compound	symmetry	case	theory	remark	result
P63/mmc Tc(0001) on P63mc InN(0001)A	-	-	r2SCAN+rVV10	-	shortest distance across the interface 1.97 Å; dipole-induced potential shift at the interface -0.117 eV
CaNi2P2	I4/mmm	partner: Cu(111), face: (1 1 0)	DFT (r2SCAN)	-	r2SCAN work of adhesion to Cu(111) 2.51 J m⁻²
Mo5Si3(110) on rhombohedral GeTe(11-20), fit 2	-	-	r2SCAN+rVV10	-	shortest distance across the interface 2.34 Å; dipole-induced potential shift at the interface 0.0582 eV
Cr(110) deposited on SrO(001)	-	-	r2SCAN+rVV10	this method failed a lab check: a work of adhesion's change between two substrates	interfacial work of separation 1.18 J m⁻²; adhesion work (no more than twice the surface energy of the metal) 1.18 J m⁻²; contact angle (CA) 129 degrees
Fd-3m C(111) on Pnma SrH2(001), fit 3	-	-	r2SCAN+rVV10	-	shortest distance across the interface 1.10 Å
MgZnO (12.5% Mg)/CdZnO (6.25% Cd) heterojunction (substrate: GaN(0001))	-	-	HSE06 + SOC	this method failed a lab check: barrier for holes	VBO (first layer − the second layer) -0.129 eV
Zn2SnO4(001) [spinel (100)]/MgGeAs2(001) heterojunction	-	-	r2SCAN+rVV10 with HSE06 band edges	-	VBO (film − the substrate) -2.98 eV; CBO (film − the substrate) -1.68 eV
triclinic HfZrO4(001) [baddeleyite (001)]/cubic ZrO2(110) heterojunction	-	-	r2SCAN+rVV10 with HSE06 band edges	-	VBO (film − the substrate) -0.0975 eV; CBO (film − the substrate) 0.275 eV
Mo2C/InP(100) Schottky contact	-	-	DFT (r2SCAN)	-	interface energy per unit area 1.17 J m⁻²
a-P0.8Ga0.2O2.3/GaN insulator-semiconductor interface	-	-	DFT (r2SCAN)	a learned potential made the glass	dielectric layer mass density 2.34 g/cm³; high-frequency dielectric constant of the insulator 2.12
SrCa2O3	Immm	-	hybrid DFT (HSE06)	-	minimum vertical separation between the two lowest conduction bands near the CBM (HSE06, up to 5 eV) 1.00 eV
P41212 SiO2(101) on I-42d AgAlS2(110)	-	-	r2SCAN+rVV10 with HSE06 band edges	-	VBO (film − the substrate) -3.11 eV; CBO (film − the substrate) 1.25 eV
NbIr3(110) on Cu2GeSe3(010)	-	-	r2SCAN+rVV10	this method failed a lab check: work of separation	interfacial work of separation 2.94 J m⁻²
interface between AlCu and a-SiO2	-	-	DFT (r2SCAN)	a learned potential made the glass	effective workfunction Φ_eff 4.12 eV; work function Φ of the detached electrode 4.36 eV; work of separation with slabs frozen at the interface geometry 0.535 J m⁻²
Pm-3m ZrIr3(110) on P21/m In6S7(100)	-	-	r2SCAN+rVV10	-	shortest distance across the interface 2.19 Å; dipole-induced potential shift at the interface -0.258 eV
amorphous La0.9Ca0.1O1.45 on 4H-SiC	-	-	r2SCAN with hybrid band edges	a learned potential made the glass	VBO (semiconductor − the insulator) 1.89 eV